First-principles data

Q: What does PBEsol on rescaled r2SCAN geometries give for Ar trapped at a vacancy of Ta in TaN (space group P-6m2, #187) (Ar coordinated by 6 N and 8 Ta) (remark: not checked against measurements; the small cell strains the interstitial, raising its energy; a lower, broken-up form of the interstitial isn't counted)?
A: The binding energy of interstitial Ar to the vacancy (positive if they attract, without zero-point energy) is 10.10 eV and the binding energy of interstitial Ar to the vacancy (positive if they attract, with zero-point energy from r2SCAN) is 10.12 eV.